First-principles data

Calculations on monoclinic Hg₂MgS₃ in Cm (Imm2 order) with PET-OMAD-S (machine-learned potential) yield an energy relative to the Cc order of -0.233 meV/atom.